According to DD-RSH-CAM, Cu₂CdI₄ (space group No. 111) has a calculated E_gap of 3.46 eV. At the DFT-PBEsol level, CuZn₂AlS₄ (space group No. 121) shows a stiffness matrix element C33 of 114.7 GPa, a stiffness matrix element C44 of 49.13 GPa, a Poisson's ratio (Hill) of 0.316, a longitudinal sound velocity vl (polycrystalline) of 5.815 km s⁻¹, a transverse sound velocity vt of the polycrystalline aggregate of 3.016 km s⁻¹ and a Debye temperature ΘD from the average sound velocity of 379.1 K.